Computed values

At the an independent-particle absorption spectrum (r2SCAN+rVV10, shifted to HSE06's gap) level, trigonal Cd₃W₄Se₈Br₆ (P312) shows a birefringence at 589 nm of 0.749, a refractive index at 589 nm of 3.09 and a calculated height of the onset of absorption above the band gap of 0.00 eV. According to PET-OMAD, quasi-harmonic to first order (on a structure that the potential relaxed and DFT didn't), tetragonal SrTiN₂ (P4/nmm) has a mean linear thermal expansion at 300 K by a learned potential of 6.5 10⁻⁶/K, a mean linear thermal expansion from 300 to 1000 K by a learned potential of 7.7 10⁻⁶/K, a mean Grüneisen parameter at 300 K by a learned potential of 1.06, a thermal expansion along a at 300 K by a learned potential of 10.8 10⁻⁶/K, a thermal expansion along b at 300 K by a learned potential of 10.8 10⁻⁶/K and a thermal expansion along c at 300 K by a learned potential of -2.1 10⁻⁶/K. At the r2SCAN+rVV10 level, PrRh3B2 (P6/mmm) (remark: 4f moments left out) shows a net moment of 0.0 μB per atom. At the r2SCAN meta-GGA level, InGa2S3 (Cm) shows an energy of formation of -0.7 eV per atom.